Calculated properties

Compound & Symmetry & System & Method & Remark & Calculated electronic band gap [eV] & lab value \\
\hline
WSnO4 & Pnna & +0.75% biaxial strain in the (100) plane & HSE06 hybrid DFT & doubtful: two programs disagree under PBEsol & 2.4 & unstrained WSnO4 (α, Pnna): band gap = 1.7 eV (approximate) \\